Crystal, Case, Method, Remark, Result
amorphous Si3N4 with 4.3 NH2 and 4.3 NH per nm², "etch step (*N)3SiF + HF(g) + H2O(g) → (*N)2SiF2 + *NH + H2O(g) (HF breaking the Si-N back bond, with H2O as the proton's relay), at a site where one Si atom starts bonded to F at 1.59, N at 1.73, N at 1.76, N at 1.78 Å, 1.16 nm² cell", rev-vdW-DF2//r2SCAN+rVV10, "r2SCAN+rVV10 missed its lab check on barriers; its edge-sharing tetrahedra may be unusually reactive; one patch of a glass that a learned potential made; one site of one small amorphous model; the surface is metastable, as it has a lower form", forward activation barrier starting from the adsorbed reactant 1.21 eV; E_TS relative to the separated reactants -0.24 eV
amorphous SiO2 with 4.1 OH per nm², "reaction Ru(chd)(CO)3 → Ru(chd)(CO)2* + CO (Ru(chd)(CO)3 = tricarbonyl(1,3-cyclohexadiene)ruthenium), 1.45 nm² cell", HSE06-D3(BJ)//r2SCAN+rVV10, r2SCAN+rVV10 missed its lab check on barriers; a lower path may exist; one patch of a glass that a learned potential made; the slab has a lower form, "E_TS − E_IS, with the adsorbed state as initial state (IS) 1.83 eV; apparent activation energy relative to the separated reactants 0.79 eV"
"clean, 2×1-reconstructed three-layer Ge film on Si(001)", "reaction PH3(g) → PH2* + H* (dissociative adsorption) at the two atoms of one dimer (bare Ge and bare Ge), 2.36 nm² cell", HSE06-D3(BJ)//r2SCAN+rVV10, r2SCAN+rVV10 missed its lab check on barriers, "surface reaction barrier from the adsorbed reactant, E_act 1.08 eV; TS energy vs. separated reactants -0.10 eV; reverse activation barrier E_a(rev) 1.50 eV"
amorphous InGaZnO4 surface bearing 6.9 OH groups per nm², "reaction O-AlMeCl* + H2O → O-AlCl(OH)* + CH4 (co-reactant's ligand exchange; following O-H* + AlMe2Cl → O-AlMeCl* + CH4; the grafted Al is bonded to one O and one OH of the surface), 1.16 nm² cell", RPBE//r2SCAN+rVV10, r2SCAN+rVV10 missed its lab check on barriers; a higher saddle may lie on the way; one patch of a glass that a learned potential made; other bonds change too; the barrier may be largely the molecule's release from another site, "surface reaction barrier from the adsorbed reactant, E_act 1.09 eV; TS energy vs. separated reactants 0.82 eV; reverse activation energy from the adsorbed products 1.95 eV; energetic span δE, max(E_j − E_i) with state j after state i, desorption included 1.20 eV"
a-HfO2 with an OH site density of 6.7 sites/nm², "reaction [C5H7O2]* + Ru(EtCp)2 → EtCp* + [C5H7O2]Ru(EtCp)* (Ru(EtCp)2 = bis(ethylcyclopentadienyl)ruthenium) at a full inhibitor layer of acetylacetone (enol) (bound by Hacac + OH* → C5H7O2* + H2O; 3.3 per nm²), 1.19 nm² cell", r2SCAN+rVV10, "not checked against measurements; crowded by its periodic images; from a constrained structure, not a true saddle; one patch of a glass that a learned potential made", "E_TS − E_IS, with the adsorbed state as initial state (IS) 4.62 eV"
"Co (0001), bare", "reaction MoCl5 → MoCl4* + Cl* at a full inhibitor layer of aniline (bound by aniline → C6H6N* + ½ H2; 2.0 per nm²), less one molecule per cell,, 1.47 nm² cell", rev-vdW-DF2//r2SCAN+rVV10, not checked against measurements; an unconfirmed saddle; its electronic state is in doubt, "E_TS − E_IS, with the adsorbed state as initial state (IS) -0.12 eV"
(110) surface of silicon with every outermost atom terminated by a single fluorine atom, "etch step (*Si)SiF3 → *SiF + SiF2(g) (SiF2 leaving; once the site has reacted with 2 F2), 1.25 nm² cell", HSE06-D3(BJ)//r2SCAN+rVV10, r2SCAN+rVV10 missed its lab check on barriers, energy barrier 1.58 eV
"amorphous MoO3 with an OH density of 4.1 nm⁻², as a model of native Mo oxide", "reaction O-H* + MoO2Br2 → O-MoO2Br* + HBr, 1.46 nm² cell", ωB97M-V//r2SCAN+rVV10, "r2SCAN+rVV10 missed its lab check on barriers; from a constrained structure, not a true saddle; one patch of a glass that a learned potential made", "E_TS − E_IS, with the adsorbed state as initial state (IS) 1.02 eV; apparent activation energy relative to the separated reactants 0.31 eV"
"4H-SiC(0001), otherwise H-terminated", "reaction SiHCl3(g) → SiCl3* + H* (dissociative adsorption) at two neighbouring top atoms (bare Si and bare Si), 0.98 nm² cell", ωB97M-V//r2SCAN+rVV10, r2SCAN+rVV10 missed its lab check on barriers; a barrierless path may exist; a spin crossing wasn't calculated; its electronic state is in doubt, "surface reaction barrier from the adsorbed reactant, E_act 0.14 eV; TS energy vs. separated reactants -0.22 eV; reverse activation barrier E_a(rev) 2.94 eV; effective energy barrier (largest climb from any state to any later state on the path) 0.14 eV"
"GaAs(110), with one OH on each top Ga and one H on each top As", "etch step *Ga + *OH + HF(g) + HF(g) → *Ga-F + HF(g) + H2O(g) (HF turning OH into H2O, with a second HF as the proton's relay), 1.35 nm² cell", RPBE//r2SCAN+rVV10, "not checked against measurements; the surface is metastable, as it has a lower form", "forward activation barrier starting from the adsorbed reactant 0.40 eV; E_TS relative to the separated reactants -0.42 eV; reverse activation energy from the adsorbed products 0.18 eV; highest overall barrier between any state and a later state, with the desorption step counted 0.40 eV"
bare GaN(10-10), "etch step *NH2 + *NH → *N + NH3(g) (NH3 forming from NH2 and a neighbouring NH; once the site has reacted with 3 HF), 0.99 nm² cell", rev-vdW-DF2//r2SCAN+rVV10, not checked against measurements; the initial surface may have a lower form, energy barrier 2.93 eV; reverse activation energy relative to the adsorbed products 0.62 eV
bare (100) face of TiN, "reaction [C6H6N]* + Mo(C6H6)2 → [C6H6N]Mo(C6H6)* + C6H6 at a full inhibitor layer of aniline (bound by aniline → C6H6N* + ½ H2; 4.5 per nm²), less one molecule per cell,, 1.78 nm² cell", optB88-vdW//r2SCAN+rVV10, not checked against measurements; an unconfirmed saddle; other bonds change too, "E_TS − E_IS, with the adsorbed state as initial state (IS) 1.96 eV"
bare WO3(001) in the monoclinic phase, "reaction MoO2Cl2 → MoO2Cl* + Cl* (dissociative adsorption), 1.08 nm² cell", HSE06-D3(BJ)//r2SCAN+rVV10, r2SCAN+rVV10 missed its lab check on barriers, "surface reaction barrier from the adsorbed reactant, E_act 0.50 eV; TS energy vs. separated reactants -0.53 eV; reverse activation barrier E_a(rev) 0.03 eV; effective energy barrier (largest climb from any state to any later state on the path) 0.50 eV"
SiO2 glass with six Si atoms per OH group (represented by Si36O75H6), "reaction Si-OH + NH3 → Si-NH2 + H2O of one molecule with one Si-OH bond, at the bond with the lowest transition state found", rev-vdW-DF2 on r2SCAN+rVV10 geometries, "barely checked against measurements; the glass is a bond-switching model; probably about 0.2 eV too low, to judge by coupled cluster on molecules", activation energy E_a from the lowest-energy pre-reaction state at the bond 1.09 eV
bare W(110), "reaction MoCl5 → MoCl5* (between the inhibitors) at a full inhibitor layer of iodoethane (bound by EtI → C2H4* + I* + ½ H2; 2.7 per nm²), 1.48 nm² cell", optB88-vdW//r2SCAN+rVV10, "not checked against measurements; the adsorbed precursor is ionized, so this holds only at about one per cell; the inhibitors move aside, over an unknown barrier; the top may be a constrained point on the way into the layer", "E_TS − E_IS, with the adsorbed state as initial state (IS) 0.18 eV"
a-Al2O3 with an OH site density of 7.2 sites/nm², "reaction C3H9OSi* + H2 → C3H10OSi + H* at a full inhibitor layer of chlorotrimethylsilane (bound by SiMe3Cl + H* → SiC3H9* + HCl; 2.7 per nm²), 1.11 nm² cell", ωB97M-V//r2SCAN+rVV10, r2SCAN+rVV10 missed its lab check on layers' densities and losses; one patch of a glass that a learned potential made; the slab has a lower form, "E_TS − E_IS, with the adsorbed state as initial state (IS) 1.80 eV; apparent activation energy relative to the separated reactants 1.73 eV"